Calculated properties

Formula; Space group; Method; Bulk modulus [GPa]
V6TaMo; P4/mmm, tetragonal; PET-OMAD-S (machine-learned potential); 174
Cd2HgZnS4; P-4m2, tetragonal; PET-MAD-S 1.6 (machine-learned potential); 62
Ba2GaSbO6; Fm-3m; HSE06 hybrid DFT; 159
MoPt2Cu; P4/mmm, tetragonal; HSE06 hybrid DFT; 236
Hf2Ti3ZrN6; P-3m1, trigonal; DFT (PBEsol); 278
NaAgSe; F-43m, cubic; DFT (PBEsol); 44
Hf3ZrCN3; Pm-3m, cubic; DFT-LDA; 294
Rb5AuO2Te; P4/mmm, tetragonal; HISS; 23
Pt3Ni2Ag; P4/mmm, tetragonal; DFT (PBEsol); 225
TiNb3Ru; R3m, rhombohedral; DFT (PBEsol); 197
MoNiSi2; P4/nmm, tetragonal; DFT (PBEsol); 210
ZnPbSn2Te4; P2/m; DFT (PBEsol); 49
Ga2B2As3Sb; Cm, monoclinic; DFT (PBEsol); 87
Ti2VCN2; Cm, monoclinic; PET-OMat-S (machine-learned potential); 258
In8As7Sb; P-4m2, tetragonal; PET-OMat-S+D3(BJ) (machine-learned potential); 51
TiOsIrAl; F-43m, cubic; PET-OMAD-S (machine-learned potential); 233
TiZn6Rh; Fm-3m, cubic; DFT (PBEsol); 128
MgHg2Te3; Cmc2_1, orthorhombic; DFT (PBEsol); 39
Y4Hf3ZrBi4; C2/m, monoclinic; PET-OMat-S (machine-learned potential); 76
Be2Al2Si2P3N3; P1; PET-OMat-S+D3(BJ) (machine-learned potential); 141
HfVInN; P-3m1, trigonal; DFT (PBEsol); 156
AlVO4; F-43m, cubic; CHGNet 0.3.0 (machine-learned potential); 80
CsCaSbBr6; P312, trigonal; DFT-LDA; 9
Cd2HfSnO6; R3; DFT (PBEsol); 177